crystal, symmetry, theory, wavenumber of the most intense infrared band [cm⁻¹], intensity of the strongest IR band [km/mol], combined IR intensity of all vibrational modes [km/mol], wavenumber of the highest-lying longitudinal polar phonon [cm⁻¹]
Ti4CaO9, "P4/n, no. 85", r²SCAN, 447, 3574, 13709, 1035